DFT results

Q: What does transition-state theory on r2SCAN+rVV10 give for HfCl4 adsorbed on a full inhibitor layer of C6H6 (bound by C6H6 → C6H5* + ½ H2; 2.7 per nm²) on bare W(110) (1.48 nm² cell) (remark: not checked against measurements; with estimated vibrations)?
A: The Arrhenius desorption activation energy of the intact molecule at 250 °C is 0.57 eV, the log10 of the frequency factor for molecular desorption in s⁻¹ at 250 °C is 17.8, the log10 of the first-order rate constant for molecular desorption in s⁻¹ at 150 °C is 11.0 and the log10 of the first-order rate constant for molecular desorption in s⁻¹ at 250 °C is 12.3.

Q: What does transition-state theory on r2SCAN+rVV10 give for HfCl4 adsorbed on a full inhibitor layer of methanethiol (bound by MeSH → CH3S* + ½ H2; 6.3 per nm²), less one molecule per cell, on bare Ru(0001) surface (in-plane cell area 1.57 nm²) (remark: not checked against measurements; with estimated vibrations)?
A: The Arrhenius desorption activation energy of the intact molecule at 250 °C is 1.84 eV, the log10 of the frequency factor for molecular desorption in s⁻¹ at 250 °C is 17.6, the log10 of the first-order rate constant for molecular desorption in s⁻¹ at 150 °C is -4.4, the log10 of the first-order rate constant for molecular desorption in s⁻¹ at 250 °C is -0.2 and the log10 of the first-order rate constant for molecular desorption in s⁻¹ at 350 °C is 2.7.